DFT results

tetragonal palladium copper hydride PdCu$_{2}$H$_{2}$ in I$\bar{4}$m2, tetragonal by r2SCAN meta-GGA → net magnetization 0.00 μB/atom